Calculations on Pd3Bi2S2 in C2/m (r2SCAN structure, axes c < b < a) with r²SCAN with spin–orbit coupling yield a resistivity × mean free path (constant MFP, based on direction-averaged conductivity) of 28.9 ×10⁻¹⁶ Ω m².
Calculations on LaRhIn in P-62m (r2SCAN structure) with LAK yield a resistivity–mean free path product for transport along a, constant-λ approximation of 23.4 ×10⁻¹⁶ Ω m², a ρ₀λ product along c (constant mean free path approximation) of 12.4 ×10⁻¹⁶ Ω m² and a resistivity × mean free path (constant MFP, based on direction-averaged conductivity) of 18.1 ×10⁻¹⁶ Ω m².
Calculations on NaSnS2 in R-3m (r2SCAN structure) with HSE06 (remark: the lattice has imaginary phonons at 295 K in one or more functionals) yield a resistivity–mean free path product for transport along a, constant-λ approximation of 16.8 ×10⁻¹⁶ Ω m², a ρ₀λ product along c (constant mean free path approximation) of 41.2 ×10⁻¹⁶ Ω m² and a resistivity × mean free path (constant MFP, based on direction-averaged conductivity) of 20.9 ×10⁻¹⁶ Ω m².
Calculations on IrIn3 in P4_2/mnm (r2SCAN structure) with PBEsol yield a resistivity–mean free path product for transport along a, constant-λ approximation of 55.9 ×10⁻¹⁶ Ω m², a ρ₀λ product along c (constant mean free path approximation) of 41.8 ×10⁻¹⁶ Ω m² and a resistivity × mean free path (constant MFP, based on direction-averaged conductivity) of 50.3 ×10⁻¹⁶ Ω m².
With LAK, we obtain for fluorite-type LuH2 in Fm-3m (r2SCAN structure) a ρλ at constant λ of 13.9 ×10⁻¹⁶ Ω m².
With HSE06, we obtain for tetragonal TiBe12 (r2SCAN structure) a resistivity–mean free path product for transport along a, constant-λ approximation of 16.7 ×10⁻¹⁶ Ω m², a ρ₀λ product along c (constant mean free path approximation) of 8.19 ×10⁻¹⁶ Ω m² and a resistivity × mean free path (constant MFP, based on direction-averaged conductivity) of 12.4 ×10⁻¹⁶ Ω m².
Calculations on IrO2 in P42/mnm (r2SCAN structure) with LAK yield a resistivity–mean free path product for transport along a, constant-λ approximation of 10.6 ×10⁻¹⁶ Ω m², a ρ₀λ product along c (constant mean free path approximation) of 16.2 ×10⁻¹⁶ Ω m² and a resistivity × mean free path (constant MFP, based on direction-averaged conductivity) of 12.0 ×10⁻¹⁶ Ω m².
Calculations on PdP3 in Im-3 (r2SCAN structure) with PBEsol yield a ρλ at constant λ of 23.7 ×10⁻¹⁶ Ω m².
With r²SCAN with spin–orbit coupling, we obtain for Pd5Pb3 in C2/c (r2SCAN structure, axes c < b < a) a resistivity × mean free path (constant MFP, based on direction-averaged conductivity) of 20.9 ×10⁻¹⁶ Ω m².
With LAK, we obtain for Td-TaIrTe4 (r2SCAN structure, axes a < b < c) (remark: without dispersion, so weakly bound layers or chains may lie too far apart; its Fermi surface is small, so slight doping could change this greatly) a resistivity–mean free path product for transport along a, constant-λ approximation of 81.8 ×10⁻¹⁶ Ω m², a ρλ along the b axis at constant λ of 2100 ×10⁻¹⁶ Ω m², a ρ₀λ product along c (constant mean free path approximation) of 1600 ×10⁻¹⁶ Ω m² and a resistivity × mean free path (constant MFP, based on direction-averaged conductivity) of 225 ×10⁻¹⁶ Ω m².
With r²SCAN with spin–orbit coupling, we obtain for AlB2-type ZrB2 in P6/mmm (r2SCAN structure) a resistivity–mean free path product for transport along a, constant-λ approximation of 22.3 ×10⁻¹⁶ Ω m², a ρ₀λ product along c (constant mean free path approximation) of 24.6 ×10⁻¹⁶ Ω m² and a resistivity × mean free path (constant MFP, based on direction-averaged conductivity) of 23.0 ×10⁻¹⁶ Ω m².
Calculations on AlB2-type BaGa2 (r2SCAN structure) with HSE06 yield a resistivity–mean free path product for transport along a, constant-λ approximation of 20.4 ×10⁻¹⁶ Ω m², a ρ₀λ product along c (constant mean free path approximation) of 78.2 ×10⁻¹⁶ Ω m² and a resistivity × mean free path (constant MFP, based on direction-averaged conductivity) of 27.1 ×10⁻¹⁶ Ω m².
Calculations on Li2AuSn2 in I41/amd (r2SCAN structure) with LAK yield a resistivity–mean free path product for transport along a, constant-λ approximation of 16.9 ×10⁻¹⁶ Ω m², a ρ₀λ product along c (constant mean free path approximation) of 25.0 ×10⁻¹⁶ Ω m² and a resistivity × mean free path (constant MFP, based on direction-averaged conductivity) of 19.0 ×10⁻¹⁶ Ω m².
With LAK, we obtain for LaOsGe3 in I4mm (r2SCAN structure) a resistivity–mean free path product for transport along a, constant-λ approximation of 25.7 ×10⁻¹⁶ Ω m², a ρ₀λ product along c (constant mean free path approximation) of 13.5 ×10⁻¹⁶ Ω m² and a resistivity × mean free path (constant MFP, based on direction-averaged conductivity) of 19.7 ×10⁻¹⁶ Ω m².
With RPBE, we obtain for SrPd5 in P6/mmm (remark: not checked against measurements) a resistivity–mean free path product for transport along a, constant-λ approximation of 13.4 ×10⁻¹⁶ Ω m², a ρ₀λ product along c (constant mean free path approximation) of 7.54 ×10⁻¹⁶ Ω m² and a direction-averaged ρ₀λ product (constant mean free path approximation) of 10.7 ×10⁻¹⁶ Ω m².
With r²SCAN with spin–orbit coupling, we obtain for CaRhSn2 in Cmcm (r2SCAN structure, axes a < c < b) a resistivity–mean free path product for transport along a, constant-λ approximation of 15.2 ×10⁻¹⁶ Ω m², a ρλ along the b axis at constant λ of 25.2 ×10⁻¹⁶ Ω m², a ρ₀λ product along c (constant mean free path approximation) of 20.0 ×10⁻¹⁶ Ω m² and a resistivity × mean free path (constant MFP, based on direction-averaged conductivity) of 19.3 ×10⁻¹⁶ Ω m².
Calculations on Ba3Ge5 in Cmcm (r2SCAN structure, axes b < a < c) with HSE06 yield a resistivity–mean free path product for transport along a, constant-λ approximation of 39.5 ×10⁻¹⁶ Ω m², a ρλ along the b axis at constant λ of 38.7 ×10⁻¹⁶ Ω m², a ρ₀λ product along c (constant mean free path approximation) of 32.5 ×10⁻¹⁶ Ω m² and a resistivity × mean free path (constant MFP, based on direction-averaged conductivity) of 36.6 ×10⁻¹⁶ Ω m².
Calculations on Sr2Pd in Pnma (r2SCAN structure, axes b < a < c) with HSE06 yield a resistivity–mean free path product for transport along a, constant-λ approximation of 39.7 ×10⁻¹⁶ Ω m², a ρλ along the b axis at constant λ of 40.3 ×10⁻¹⁶ Ω m², a ρ₀λ product along c (constant mean free path approximation) of 33.6 ×10⁻¹⁶ Ω m² and a resistivity × mean free path (constant MFP, based on direction-averaged conductivity) of 37.6 ×10⁻¹⁶ Ω m².
With r2SCAN, we obtain for Au4Al in P213 (r2SCAN structure) a ρλ at constant λ of 21.6 ×10⁻¹⁶ Ω m².
With PBEsol, we obtain for delta′-Al3Li in Pm-3m (remark: not checked against measurements) a ρλ at constant λ of 7.97 ×10⁻¹⁶ Ω m².
Calculations on Al2Y in Fd-3m with RPBE (remark: not checked against measurements) yield a ρλ at constant λ of 17.3 ×10⁻¹⁶ Ω m².
Calculations on ScFeB4 in Pbam (r2SCAN structure, axes c < a < b) with r2SCAN yield a resistivity–mean free path product for transport along a, constant-λ approximation of 24.1 ×10⁻¹⁶ Ω m², a ρλ along the b axis at constant λ of 22.2 ×10⁻¹⁶ Ω m², a ρ₀λ product along c (constant mean free path approximation) of 27.0 ×10⁻¹⁶ Ω m² and a resistivity × mean free path (constant MFP, based on direction-averaged conductivity) of 24.2 ×10⁻¹⁶ Ω m².
With PBEsol, we obtain for Ti2ReB2 in P4/mbm (r2SCAN structure) a resistivity–mean free path product for transport along a, constant-λ approximation of 28.9 ×10⁻¹⁶ Ω m², a ρ₀λ product along c (constant mean free path approximation) of 10.3 ×10⁻¹⁶ Ω m² and a resistivity × mean free path (constant MFP, based on direction-averaged conductivity) of 18.0 ×10⁻¹⁶ Ω m².
With LAK, we obtain for Li2RhGa in F-43m (remark: not checked against measurements) a ρλ at constant λ of 9.43 ×10⁻¹⁶ Ω m².